DFT results

crystal	case	theory	bond length N-As (at the defect) [Å]
rutile GeO2	pair made of nitrogen on the oxygen site and arsenic on the germanium site, charge 0, Cs symmetry	RPBE at r2SCAN's lattice	1.789